crystal; symmetry; method; DOS near E_F (about ±0.2 eV) [states/eV per atom]
La4RhAu2In; R-3m; DFT-PBEsol; 0.725
Zr-Au-Cu compound Zr4AuCu; I422, no. 97; LDA (VWN); 1.371